Calculated properties

In₃P₂As (space group Cm, #8), ε_biax = -1% in the (001) plane by PBEsol -> d_max from P to its first coordination shell 2.568 Å, out-of-plane strain normal to (001) 0.710 %
ordered Ga₀.₂₅Al₀.₇₅P₀.₂₅As₀.₇₅ (space group Cm, #8), -0.8% axial strain in the [010] direction by PBE -> d_max from P to its first coordination shell 2.411 Å, average transverse strain 0.189 %
Cd2Zr2P3Cl3 (space group C2/m), +3% uniaxial strain along [001] by PBE+D3(BJ) -> d_max from P to its first coordination shell 2.705 Å, average transverse strain -1.292 %
InGaPAs (space group Cm), +0.75% uniaxial strain along [010] by PBEsol -> d_max from P to its first coordination shell 2.555 Å, average transverse strain -0.190 %
ordered In₀.₅Ga₀.₅P₀.₇₅Sb₀.₂₅ (space group Amm2, #38) by PBEsol -> d_max from P to its first coordination shell 2.599 Å
GaPN₂O (space group Cm, #8), ε_biax = +1.5% in the (001) plane by PBEsol -> d_max from P to its first coordination shell 1.686 Å, out-of-plane strain normal to (001) -0.471 %
ordered Ga₀.₇₅Al₀.₂₅P₀.₅As₀.₅ (space group Pm, #6), ε_biax = +0.8% in the (001) plane by PBE -> d_max from P to its first coordination shell 2.424 Å, out-of-plane strain normal to (001) -0.401 %
ordered In₀.₂₅Ga₀.₅Al₀.₂₅P (space group Cm, #8), ε_biax = +1% in the (010) plane by PBE -> d_max from P to its first coordination shell 2.579 Å, out-of-plane strain normal to (010) -0.543 %
Ga2AlNP2 (space group Imm2), at 5 GPa by PBE -> d_max from P to its first coordination shell 2.307 Å, relative volume change -4.515 %
In₄Al₂P₃As₃ (space group Pmm2, #25) by PBEsol -> d_max from P to its first coordination shell 2.553 Å
Ga4P3Sb (space group Amm2) by PBE -> d_max from P to its first coordination shell 2.479 Å
ordered GaP₀.₇₅As₀.₂₅ (space group Cm, #8), +1.5% axial strain in the [010] direction by PBE -> d_max from P to its first coordination shell 2.416 Å, average transverse strain -0.321 %